{"compound": "Ni2Ga3", "space_group": "P-3m1", "method": "PBEsol", "enthalpy of formation [eV/atom]": -0.46}
{"compound": "Ga3Al2Sb3As2", "space_group": "R3m", "method": "r2SCAN", "remark": "doubtful: it includes the strain energy of another functional's geometry", "enthalpy of formation [eV/atom]": -0.32}
{"compound": "ZnSnN2", "space_group": "R3m", "method": "PBEsol", "enthalpy of formation [eV/atom]": 0.04}
{"compound": "Ga4TeSe3", "space_group": "P3m1", "method": "PBE+D4", "remark": "doubtful: it includes the strain energy of another functional's geometry", "enthalpy of formation [eV/atom]": -0.46}